1. BiSb3Te3 in R-3m: r2SCAN+rVV10 E_form -0.14 eV atom⁻¹
2. MoTaCa2O6 in P21/m: Boltzmann equation in r2SCAN+U (remark: without scattering by spins) lattice thermal conductivity anisotropy κ_max/κ_min at room temperature (r2SCAN+U, BTE) 1.07, lowest directional κL at room temperature (r2SCAN+U, phonon BTE) 5.22 W/m-K, directionally averaged κL at room temperature (BTE, r2SCAN+U) 5.38 W/m-K, average κ_lat (r2SCAN+U, 300 K, grain size 50 nm) 3.4 W/m-K